## Pd<sub>4</sub>BaO<sub>8</sub> (space group No. 166)
LDA results
V/N: 15.2 A^3/atom

## Ga<sub>3</sub>NAs<sub>2</sub> (space group No. 156)
HSE06 results
V/N: 18.9 A^3/atom

## ZrIrPtNi (space group Pmmm)
r2SCAN+rVV10 results
V/N: 14.8 A^3/atom

## radium telluride (space group No. 225)
optB88-vdW results
V/N: 47.1 A^3/atom

## WMo5N3 (space group P3m1)
MACE-MPA-0 (machine-learned potential) results
V/N: 11.9 A^3/atom

## Ti3Ru (space group P4/mmm)
r2SCAN results
V/N: 15.8 A^3/atom

## AlAuPd<sub>2</sub> (space group No. 123)
PBEsol results
V/N: 14.8 A^3/atom

## PtSe<sub>2</sub>Br<sub>6</sub> (space group No. 2)
HSE06+D3(BJ) results
V/N: 30.0 A^3/atom